Calculated properties

DFT-PBEsol predicts that Y2CuZn4Ga3 [P-4m2] (-2% biaxial strain in the (100) plane) has an energy relative to the unstrained cell of 8.285 meV/atom and a mean in-plane stress, positive in tension of -3.848 GPa.

r2SCAN+rVV10 predicts that C12H14MnN4O14 [P-1] has a longest distance from Mn to its first shell of neighbours of 2.188 Å.

MACE-MPA-0 (machine-learned potential) gives CsLaIn2Cl6 [R3] a lowest optical phonon at the zone centre (negative if imaginary) of 31.63 cm⁻¹.

DFT-HSE06 gives VNi7 [Fm-3m] a magnetic moment of 0.94 μB/atom.

MS1 predicts that Ru3Cu2Co2 [C2/m] has a density of states within about 0.2 eV of the Fermi level of 0.934 states/eV per atom, a spin polarisation near the Fermi level of -13.43 % and a largest spin moment on one atom of 1.728 μB.

In the lab, Zr3N4 (cubic Th3P4 type, I-43d) shows a band gap of 1.6 eV (direct; spectroscopy combined with theory, soft X-ray spectroscopy). DFT-HSE06 gives orthorhombic Zr3N4 a calculated smallest direct gap of 2.018 eV.

WC predicts that CuGaOS [P21/c] (remark: doubtful: it includes the strain energy of another functional's geometry) has a formation energy of -0.97 eV/atom.

MS0 predicts that MgWCo4Ga2 [P4/mmm] (remark: doubtful: it includes the strain energy of another functional's geometry) has a formation energy of -0.26 eV/atom.